Simulation summary

[PW6B95-D3(BJ)//ωB97X-D3(BJ)] the gas-phase abstraction PtF6 + CH3 → PtF5 + CH3F (remark: the same calculation in ωB97M-V missed its lab check on transition metals' reaction enthalpies; strong spin-orbit coupling is left out): reaction enthalpy at 298 K = -274.5 kJ/mol
[rev-vdW-DF2] reaction Ru(PhEt)* → Ru* + PhEt* on Ru(0001), PhEt: ethylbenzene (remark: this method puts whole depositions too far uphill): reaction energy (each species adsorbed separately) = -0.38 eV
[r2SCAN] gallium(III) arsenide, (H_i–V_As) defect complex, q = +2 (remark: such values missed their lab check; one k-point can split like atoms by about 0.3 eV): initial-state As 3d binding-energy shift from the perfect crystal (mean over 3 atoms 3.7 Å from the defect's centre) = 0.33 eV, initial-state As 3d binding-energy shift from the perfect crystal (mean over 5 atoms 4.1 Å from the defect's centre) = 0.57 eV, initial-state As 3d binding-energy shift from the perfect crystal (mean over 3 atoms 4.3 Å from the defect's centre) = 0.62 eV
[HSE06 ΔSCF on r²SCAN+rVV10 geometries] Si(100)(2×1) with 0.5 ML OH and 0.5 ML H paired on each dimer, with OH confined to one side of the row, O atom (in a molecule with no bond to the surface; bonded to C; accepting an H bond from O) of intact adsorbed HCOOH, at a coverage of 0.85/nm² (remark: at best metastable, as a reacted form is lower; less sure, as electrons probably drifted into a level that the hole pulls down): core-level O 1s binding energy (from the vacuum level of the adsorbate-free surface, calibrated to one measured line) = 536.94 eV
[HSE06] rhombohedral indium gallium zinc oxide [R3m], Pt_In defect, ordered structure, +1 charge state (remark: its small supercell probably lowers the symmetry): on-site force constant of Pt (softest direction) = 38.0 eV/Å², on-site force constant of Pt (intermediate direction) = 46.0 eV/Å², on-site force constant of Pt (stiffest direction) = 46.0 eV/Å²
[TASK] interstitial H near the interface of amorphous HfO2 on amorphous In2O3, 1.7 Å into the amorphous In2O3 from interface 2, bonded to 1 O at charge +1, bonded to 2 In at charge -1 (remark: one site in one model; one charge is only metastable; the same calculation in HSE06 missed its lab check): transition level above valence band of amorphous In2O3 (+1/-1) = 3.35 eV
[ωB97M-V//ωB97X-D3(BJ)] gaseous Pd(OAc), name: (acetato)palladium (remark: lacks the spin-orbit correction): change in the anion's energy on relaxing from the neutral's geometry (the anion is rearranged) = -0.58 eV
[r²SCAN+rVV10//rev-vdW-DF2] reaction Zr(N(CH3)2)* → Zr(CH3NCH2)* + H* on Si-terminated ZrSi2(021) (axes c < a < b) (remark: the same calculation in rev-vdW-DF2 missed its lab check; the barrier may be too low, as DFT didn't follow the whole path): activation barrier from the adsorbed reactant = 0.99 eV